Calculated properties

interface between VB and ZnO(0001) | r²SCAN | specific interface energy γi -0.59 J/m^2